Al substituting for Si at the (211) twin boundary in C11b WSi2, substituting for Si 3.4 Å from the boundary plane, one solute atom per 0.85 nm²
functional: r²SCAN
remark: not checked against measurements
E_seg vs. substitutional solute in bulk WSi₂ (E_seg < 0: segregation favored): 0.11 eV